Computed values

Crystal; Symmetry; Method; Volume [Å³/atom]
V3Mn2Fe; P4/mmm; r2SCAN; 13.3
Mg₅Sr; P6/mmm; r2SCAN; 27.9
Ag5Se2F; Cm; r2SCAN; 18.8
BiYOSe₂; P4/nmm; r²SCAN+rVV10; 23.3
ZrU₃Sb₅; P6₃/mcm; r²SCAN+rVV10; 26.0
KNaN; C2/m; r²SCAN+rVV10; 29.3
WCa₃N₃; Cmcm; r2SCAN; 16.5
GaZn₁₂Au₆; R3̄; r2SCAN; 16.0
AuRhTa₂; P4/mmm; r2SCAN; 16.4
UY₂K₂Te₆; C2/m; r²SCAN+rVV10; 37.8
PtRu₂Ti₃; P4/mmm; r2SCAN; 14.8
PtSc₂B₆; Pbam; r2SCAN; 9.8